DFT results

1. TiNbN2 (P4/mmm, #123), +1.6% biaxial strain in the (001) plane: HSE calculated band gap 0.00 eV
2. HfZrSnS3Se3 (Cm, #8), on the lattice of HfZrTiS3Se3: LDA (remark: doubtful: the gap is so narrow that the bands may be crossed or inverted) calculated band gap 0.12 eV
3. C14H12O8S4 (P-1), +2.4% uniaxial strain along [100]: M06-2X calculated band gap 4.07 eV
4. Mo2Ir3Co3 (Pm, #6): MS2 calculated band gap 0.00 eV
5. Zr4C3O (R-3m, #166): HSE calculated band gap 0.00 eV
6. Pb2CdZnSe4 (Pm, #6), at 2 GPa: LAK calculated band gap 1.21 eV
7. Al5N3Sb2 (I4/mmm, #139): SOGGA (remark: doubtful: it relaxed to a cell whose proportions differ from the given one's by over 8%) calculated band gap 0.00 eV
8. TiCoCuZn (F-43m): HSEsol calculated band gap 0.00 eV